First-principles data

| compound | space group | functional | remark | result |
|---|---|---|---|---|
| Cd₃SnSe₃Te | P3m1, #156 | DFT-PBE | - | electron effective mass 0.12 mₑ |
| PbMgSe₂ | P-6m2, #187 | DFT (LDA) | doubtful | density of states within about 0.2 eV of the Fermi energy 0.306 states/eV per atom |